Simulation summary

We ran DFT (PBEsol) on orthorhombic Pd5Zn2Si (Pbam, orthorhombic) and found that its bulk modulus is 182 GPa. We ran DFT (PBEsol) on YAlSi2 (P-3m1) and found that its density of states within about 0.4 eV of the Fermi level is 0.306 states/eV per atom. When the (010) facet of orthorhombic WMoIrAg (Pmm2, orthorhombic) (20.2 Å thick) is calculated with DFT (PBEsol), the work function is 5.03 eV. We ran r2SCAN+rVV10 on monoclinic FeCoNi3Pt3 (C2/m, monoclinic) and found that its formation energy is -0.17 eV per atom. We ran SOGGA on Zn(Au) (site 4 of 5) in monoclinic Sr4Au5Ge3 (Cm, monoclinic) (substitution level 1/15) (remark: doubtful: it includes the strain energy of another functional's geometry) and found that its substitution energy is 0.39 eV. We ran HSE06 hybrid DFT on V(Hf)[0] (next to 2 S and 4 Se) in a sheet of HfSSe (cell size N_atoms = 36) and found that its electron affinity is 4.86 eV. We ran HSE06 hybrid DFT on the (010) facet of monoclinic BaCuSbSe3 (P21/m, monoclinic) (6.2 Å thick) and found that its surface energy is 0.43 J/m². When Ti(i)[0] in tetragonal MgTi4O8 (I-4m2, tetragonal) (pure-element reservoirs, 26-atom supercell) is calculated with DFT (PBEsol), the formation energy is -1.26 eV.